Calculated properties

* Cd₃Cu₂Mn₃ in No. 71: r²SCAN electronic density of states near the Fermi level (within about 0.2 eV) 0.399 states/eV per atom, electron spin polarization in an energy window around E_F -34.10 %, maximum local spin moment 4.042 μB
* RhCuAl4 in C2/m: HSE06 electronic density of states near the Fermi level (within about 0.2 eV) 0.224 states/eV per atom
* WMoP2Sb2 in Cm, +2.4% biaxial strain in the (001) plane, other dimensions held: SCAN electronic density of states near the Fermi level (within about 0.2 eV) 0.210 states/eV per atom
* CuV₅ in No. 123: PBEsol electronic density of states near the Fermi level (within about 0.2 eV) 1.285 states/eV per atom, shear modulus (VRH average) 40.34 GPa, aggregate Young's modulus Y (VRH) 113.1 GPa, stiffness matrix element C11 272.1 GPa, stiffness matrix element C12 167.1 GPa, stiffness matrix element C13 145.4 GPa
* Pd₈SeS in No. 81, +0.8% uniaxial strain along [100]: r²SCAN electronic density of states near the Fermi level (within about 0.2 eV) 0.486 states/eV per atom, strain energy per atom 0.377 meV atom⁻¹, uniaxial stress σ (positive in tension) 0.957 GPa
* LaMg₄Sr₃ in No. 123: LDA electronic density of states near the Fermi level (within about 0.2 eV) 0.998 states/eV per atom
* A15 Mo₃Si in No. 223, +3% biaxial strain in the (001) plane, other dimensions held: LDA (remark: doubtful) electronic density of states near the Fermi level (within about 0.2 eV) 0.539 states/eV per atom
* Sc₄C₂SbAs in No. 187, +1% biaxial strain in the (11-20) plane, other dimensions held: PBEsol electronic density of states near the Fermi level (within about 0.2 eV) 0.300 states/eV per atom, strain energy per atom 2.565 meV atom⁻¹, half-trace of the in-plane stress tensor (compression negative) 2.521 GPa
* V₂NbTiN₄ in No. 123, -1% biaxial strain in the (110) plane: PBEsol electronic density of states near the Fermi level (within about 0.2 eV) 0.685 states/eV per atom, strain energy per atom 4.421 meV atom⁻¹, half-trace of the in-plane stress tensor (compression negative) -7.932 GPa
* CoZrHf₂ in No. 36, -1.6% uniaxial strain along [100]: PBEsol electronic density of states near the Fermi level (within about 0.2 eV) 1.116 states/eV per atom, strain energy per atom 1.813 meV atom⁻¹, uniaxial stress σ (positive in tension) -2.064 GPa
* Pt₃S₃TeSe₂ in No. 8, -0.8% biaxial strain in the (001) plane: WC electronic density of states near the Fermi level (within about 0.2 eV) 0.194 states/eV per atom
* NiLaO₃ in No. 167, -1.2% uniaxial strain along [1-100]: r²SCAN (remark: doubtful: the differences between the cells may be largely numerical noise or rounding) electronic density of states near the Fermi level (within about 0.2 eV) 0.295 states/eV per atom
* MoReSe₄ in No. 35: vdW-DF-cx electronic density of states near the Fermi level (within about 0.2 eV) 0.481 states/eV per atom
* TiAuAl in P63/mmc: LDA+SOC electronic density of states near the Fermi level (within about 0.2 eV) 0.939 states/eV per atom
* GaCo₈ in No. 139: PBEsol electronic density of states near the Fermi level (within about 0.2 eV) 1.010 states/eV per atom, electron spin polarization in an energy window around E_F -60.33 %, maximum local spin moment 1.457 μB
* Pb3GeO in Pm-3m, on the lattice of Pb3SiO: PBEsol electronic density of states near the Fermi level (within about 0.2 eV) 0.213 states/eV per atom
* GaPbAg₂La₄ in No. 166: optB88-vdW electronic density of states near the Fermi level (within about 0.2 eV) 0.985 states/eV per atom
* CrP₂Se₆ in No. 146, -1.5% biaxial strain in the (0001) plane: GAM electronic density of states near the Fermi level (within about 0.2 eV) 0.516 states/eV per atom, electron spin polarization in an energy window around E_F 76.82 %, maximum local spin moment 3.082 μB
* In₂NBi in No. 156, on the lattice of In2NSb: LDA electronic density of states near the Fermi level (within about 0.2 eV) 0.375 states/eV per atom
* Hg2CuTi-type CoMn₂Ge: LDA electronic density of states near the Fermi level (within about 0.2 eV) 0.849 states/eV per atom, average Fermi velocity 1.275 10⁵ m/s, electron spin polarization in an energy window around E_F 92.27 %, maximum local spin moment 2.469 μB, magnetocrystalline anisotropy energy (positive for an easy axis) 0.000 meV atom⁻¹, uniaxial magnetocrystalline anisotropy constant K_u (positive for easy axis) 0.000 MJ/m³
* NiIr₂CoY₂ in No. 12: LDA electronic density of states near the Fermi level (within about 0.2 eV) 0.938 states/eV per atom
* PbBe₂S₃ in No. 164: PBEsol electronic density of states near the Fermi level (within about 0.2 eV) 0.123 states/eV per atom
* Pt₂Ca₃Sr₂ in No. 12: mBEEF electronic density of states near the Fermi level (within about 0.2 eV) 0.423 states/eV per atom
* SnCu₃In₂Sb₃ in No. 8: TASK electronic density of states near the Fermi level (within about 0.2 eV) 0.420 states/eV per atom
* TlKIn2O2 in Cm, at 4 GPa: MGGAC electronic density of states near the Fermi level (within about 0.2 eV) 0.097 states/eV per atom
* MnFeCo3Ni3 in P4mm, +1.2% biaxial strain in the (001) plane: SCAN electronic density of states near the Fermi level (within about 0.2 eV) 0.643 states/eV per atom, electron spin polarization in an energy window around E_F -55.01 %, maximum local spin moment 3.396 μB
* PtNiPdSi₂ in No. 26, +2.4% biaxial strain in the (100) plane: rev-vdW-DF2 electronic density of states near the Fermi level (within about 0.2 eV) 0.210 states/eV per atom
* ThSi2-type YSi₂ in No. 141, +3.6% biaxial strain in the (001) plane: r2SCAN-L electronic density of states near the Fermi level (within about 0.2 eV) 0.464 states/eV per atom, half-trace of the in-plane stress tensor (compression negative) 0.203 GPa
* RhZr₂ in No. 139: PBEsol electronic density of states near the Fermi level (within about 0.2 eV) 0.788 states/eV per atom, average Fermi velocity 3.509 10⁵ m/s
* Co₃MnHf₂ in No. 166: r²SCAN electronic density of states near the Fermi level (within about 0.2 eV) 0.623 states/eV per atom, electron spin polarization in an energy window around E_F -23.67 %, maximum local spin moment 2.856 μB
* Sc₄PTe₄ in No. 87: vdW-DF-C09 electronic density of states near the Fermi level (within about 0.2 eV) 0.457 states/eV per atom
* CdAg₄La₅ in No. 123: OFR2 electronic density of states near the Fermi level (within about 0.2 eV) 1.020 states/eV per atom